First-principles data

Crystal, Case, Functional, Remark, Result
amorphous phase of In-Ga-Zn-O with 5:1:6 cation stoichiometry, "O atom (bonded to 1 In and 2 Zn; 2.74 Å from the defect) at an O vacancy holding one H (charge -1; as H on metal; the missing O was bonded to 4 In; nearest metals In at 1.5 Å, In at 2.1 Å, In at 2.2 Å, In at 2.5 Å and Zn at 3.7 Å)", r2SCAN meta-GGA, "such values missed their lab check; a learned potential made the glass; it may ionize in a larger cell; metals trap two of the electrons, and in HSE06 such forms are almost never as stable as charge +1", NQCC C_Q for ¹⁷O -6.17 MHz; EFG tensor asymmetry 0.64
amorphous ternary oxide containing indium and zinc in a mole ratio of 2 to 1, "O atom (bonded to 3 In; 2.41 Å from the defect) at interstitial H (charge +1; as a hydroxyl; nearest metals In at 2.6 Å, In at 2.6 Å, In at 2.9 Å, In at 3.4 Å and In at 3.5 Å)", HSE06 on r2SCAN geometries, "such values missed their lab check; a learned potential made the glass; the sign means little, as η is near 1", NQCC C_Q for ¹⁷O 4.89 MHz
amorphous In-Zn oxide (In:Zn = 1:3), "O atom (bonded to 1 In and 3 Zn; 2.73 Å from the defect) at interstitial H (charge -1; as H on metal; nearest metals Zn at 1.5 Å, Zn at 1.8 Å, Zn at 2.1 Å, Zn at 2.7 Å and Zn at 3.1 Å)", LAK on r2SCAN geometries, such values missed their lab check; a learned potential made the glass; usually not the lowest form at this charge, NQCC C_Q for ¹⁷O -1.80 MHz
amorphous phase of In-Ga-Zn-O with 3:2:1 cation stoichiometry, "O atom (bonded to 3 Ga at 1.84 to 1.88 Å), non-defective cell, melt-quench realization 6", r2SCAN meta-GGA, such values missed their lab check; a learned potential made the glass, NQCC C_Q for ¹⁷O 6.23 MHz; EFG tensor asymmetry 0.26